First-principles data

| crystal | system | functional | remark | on-site force constant of F (softest direction) [eV/Å²] | on-site force constant of F (intermediate direction) [eV/Å²] | on-site force constant of F (stiffest direction) [eV/Å²] |
|---|---|---|---|---|---|---|
| InAs | F(As), charge-neutral defect, F relaxed from the lattice site to an interstitial-like position next to a vacancy | PBEsol | the host's gap nearly or wholly closes in this functional; rough, as an atom is too loosely held to be harmonic | 0.7 | 1.6 | 6.8 |